At the GGA-PBE level, Mg2Zn2TeSe3 [Fmm2] shows a formation energy of -0.88 eV per atom.
According to GGA-PBE, ScInN2 [C2/m] has a formation energy of -0.75 eV per atom.
According to r2SCAN+D3(BJ), CdZnCl2Br2 [Cm] has a hole mass (harmonic mean over directions) of 1.111 m_e.
At the GGA-PBEsol level, LaLiGa3 [I-4m2] shows a density of states within about 0.2 eV of the Fermi level of 0.300 states/eV per atom.
According to MACE-MPA-0 (machine-learned potential), Sr3HfTi2O9 [P4/mmm] has a volume of 12.9 Å³ per atom.
According to DFT-LDA, ZrAg [R-3m] (remark: doubtful: it includes the strain energy of another functional's geometry) has an energy relative to the P4/nmm structure of 218.1 meV/atom.
At the GGA-PBEsol level, CaZrIr6Si4 [P6/mmm] shows a volume of 15.8 Å³ per atom.
According to GGA-PBE, a sheet of GeYSbTe4 has a mean distance to the nearest neighbour of 2.974 Å, a height between the outermost atoms of 11.54 Å, a lattice constant a of 4.276 Å and a mean distance from the Y site to its 6 nearest neighbours of 3.086 Å.
According to GGA-PBEsol, 2H-AgNiO2 [P63/mmc] has a formation energy of -0.63 eV per atom.
According to GGA-PBEsol, MgZn2O3 [Cm] has a lattice constant a of 11.77 Å, a lattice constant b of 3.261 Å, a lattice constant c of 7.652 Å, a density of 4.740 g/cm³, a mean distance to the nearest neighbour of 1.968 Å and a β of the conventional cell of 104.4 °.
According to PBE+D3(BJ), Mo3VS7Se [Cm] has a shortest distance from Mo to its first shell of neighbours of 2.386 Å and a longest distance from Mo to its first shell of neighbours of 2.515 Å.
At the SevenNet-l3i5 (machine-learned potential) level, ordered Sn1.5Ge1.5N4 [P-6] (-3% biaxial strain in the (0001) plane) shows an energy relative to the unstrained cell of 19.12 meV/atom and a mean in-plane stress, positive in tension of -6.764 GPa.
At the optB88-vdW level, ordered Sn0.75Ge0.25Se [Pm] shows a hole mass (harmonic mean over directions) of 0.376 m_e.
At the SevenNet-l3i5 (machine-learned potential) level, TiSnS4 [Imma] (-0.5% uniaxial strain along [010]) shows an energy relative to the unstrained cell of 0.087 meV/atom and a uniaxial stress, positive in tension of -0.248 GPa.
At the GGA-PBEsol level, α-Li3N (-0.5% uniaxial strain along [0001]) shows a lowest optical phonon at the zone centre (negative if imaginary) of -93.77 cm⁻¹, a mean electronic relative permittivity of 5.973 and a long-wavelength refractive index (mean over directions) of 2.444. In the lab, unstrained Li3N (P6/mmm) shows a refractive index of 2.12 (at 589 nm).
At the PET-MAD-S 1.6 (machine-learned potential) level, Lu6ZnGeC2 [P4/mmm] shows an elastic constant C44 of 62.89 GPa.